orthorhombic HfLuMgN3 (#44) | HSE06 | calculated Eg^dir: 2.09 eV
monoclinic CuH2KO2 (#14) | HSE06 | calculated Eg^dir: 4.42 eV
monoclinic Bi2Ca4Se (#9) | HSE06 | calculated Eg^dir: 1.19 eV
monoclinic Ba5Nb2O10 (#5) | HSE06 | calculated Eg^dir: 4.07 eV